Calculated properties

Formula  Symmetry  Case  Theory  Remark  Result
RhY6Zn5(0 1 0) slab  Cmmm  14.8 Å thick film  hybrid DFT (HSE06)  -  electronic density of states near the Fermi level (within about 0.2 eV) 0.576 states/eV per atom
CsKNaP  P-3m1  -  hybrid DFT (HSE06)  -  formation enthalpy -0.3 eV/atom
InPt2Sc  -  slab cut parallel to the (110) plane, around 7 angstroms thick, outermost indium swapped out for cadmium  optB86b-vdW  doubtful  E_vac − EF 4.6 eV
LuO2(0 1 0) slab  C2/m  5.3 Å thick film  DFT (r2SCAN)  -  E_surf 1.7 J m-2